{"compound": "gaseous Hf(NMe2)3(NSi2H6)⁻", "system": "doublet, anion of: tris(dimethylamido)(disilylamido)hafnium", "method": "ωB97X-D3(BJ)", "remark": "the ion is at best metastable", "shortest centre–ligand Hf–N bond distance [Å]": 2.104, "longest center-to-ligand Hf–N distance [Å]": 2.164, "smallest angle between two Hf–N bonds at the same Hf atom [degrees]": 94, "∠(N–Hf–N)_max [degrees]": 148}